Simulation summary

When MgPb2As2 [C2/m] is calculated with DFT-PBEsol, the V/N is 26 Å^3/atom.